Computed values

r2SCAN meta-GGA run on Y-Pd-In compound YPd₁₄In (P4/mmm) finished: absorption of a small sphere in water (400 to 700 nm) = 19 μm²/μm³, absorption of a small sphere in water (700 to 1350 nm) = 4.2 μm²/μm³
r2SCAN meta-GGA run on Ba5LaO6 (C2/m) finished: absorption of a small sphere in water (400 to 700 nm) = 1.2 μm²/μm³, absorption of a small sphere in water (700 to 1350 nm) = 28 μm²/μm³